Computed values

MgV2O4 (Cmcm), no spin; HSE06 hybrid DFT (remark: doubtful: it includes the strain energy of another functional's geometry); ΔE with respect to the FM-initialized state: 1342 meV per V atom
VCaRbI₂Cl₄ (#5), no spin; DFT-LDA (remark: doubtful: it includes the strain energy of another functional's geometry); ΔE with respect to the FM-initialized state: 675.8 meV per V atom
TaNbVO₆ (#102), no spin; optPBE-vdW (remark: doubtful: it includes the strain energy of another functional's geometry); ΔE with respect to the FM-initialized state: 424.7 meV per V atom
Cs2KVBr6 (Fm-3m), no spin; DFT-LDA (remark: doubtful: it includes the strain energy of another functional's geometry); ΔE with respect to the FM-initialized state: 699.7 meV per V atom
V₂NbTaO₆ (#146), no spin; rMS-RPBEl (remark: doubtful: it includes the strain energy of another functional's geometry); ΔE with respect to the FM-initialized state: 783.3 meV per V atom
VW₂S₄Se₂ (#156), no spin; SCAN+rVV10 (remark: doubtful: it includes the strain energy of another functional's geometry); ΔE with respect to the FM-initialized state: 170.7 meV per V atom
VWSTe₃ (#156), no spin; DFT-LDA (remark: doubtful: it includes the strain energy of another functional's geometry); ΔE with respect to the FM-initialized state: -27.62 meV per V atom
Pt₂VS₆ (#148), spins alternating (10-10) planes; HSE06 hybrid DFT (remark: doubtful: it includes the strain energy of another functional's geometry); ΔE with respect to the FM-initialized state: -237.5 meV per V atom
VW₃S₇Te (#156), spins alternating (0001) planes; r2SCAN+D3(BJ) (remark: doubtful: it includes the strain energy of another functional's geometry); ΔE with respect to the FM-initialized state: -0.49 meV per V atom
VHgS₂ (#26), spins alternating (100) planes; DFT-LDA (remark: doubtful: it includes the strain energy of another functional's geometry); ΔE with respect to the FM-initialized state: -2.70 meV per V atom
ZrNb2VN4 (P2/m), spins alternating (001) planes; DFT (PBEsol) (remark: doubtful: the cells may be in different spin or electronic states, so their differences needn't come from the stated change); ΔE with respect to the FM-initialized state: -7.57 meV per V atom
Pt₂VS₂Se₄ (#164), no spin; LDA (VWN) (remark: doubtful: it includes the strain energy of another functional's geometry); ΔE with respect to the FM-initialized state: 214.1 meV per V atom
VCsSe₂ (#15), no spin; r2SCAN meta-GGA (remark: doubtful: it includes the strain energy of another functional's geometry); ΔE with respect to the FM-initialized state: -41.62 meV per V atom
H₂VO₃ (#15), spins alternating (001) planes; DFT-LDA (remark: doubtful: it includes the strain energy of another functional's geometry); ΔE with respect to the FM-initialized state: -26.19 meV per V atom
VZrSi₂O₇ (#5), no spin; optB88-vdW (remark: doubtful: it includes the strain energy of another functional's geometry); ΔE with respect to the FM-initialized state: 1164 meV per V atom
vanadium(III) bromide (#12), spins alternating (100) planes; r2SCAN+D3(BJ) (remark: doubtful: the cells may differ in a second way, such as a distortion that only some of them made, so their differences needn't come from the stated change); ΔE with respect to the FM-initialized state: -7.31 meV per V atom
V₂SnS₆ (#12), no spin; rev-vdW-DF2; ΔE with respect to the FM-initialized state: 4.88 meV per V atom
VMgN₂ (#166), spins alternating (0001) planes; HSE06 hybrid DFT (remark: doubtful: it includes the strain energy of another functional's geometry); ΔE with respect to the FM-initialized state: 0.62 meV per V atom
La5V2O12 (C2/m), no spin; r2SCAN meta-GGA; ΔE with respect to the FM-initialized state: 153.6 meV per V atom
Pt₃VSe₄Te₄ (#156), no spin; vdW-DF2 (remark: doubtful: it includes the strain energy of another functional's geometry); ΔE with respect to the FM-initialized state: 300.4 meV per V atom
V₂ZnO₄ (#160), spins alternating (11-20) planes; vdW-DF2 (remark: doubtful: it includes the strain energy of another functional's geometry); ΔE with respect to the FM-initialized state: 211.9 meV per V atom
D022 VPt3 (I4/mmm), spins alternating (101) planes; r2SCAN meta-GGA (remark: doubtful: it includes the strain energy of another functional's geometry); ΔE with respect to the FM-initialized state: 64.42 meV per V atom
VIn₂F₆ (#12), spins alternating (010) planes; r2SCAN meta-GGA (remark: doubtful: it includes the strain energy of another functional's geometry); ΔE with respect to the FM-initialized state: -16.65 meV per V atom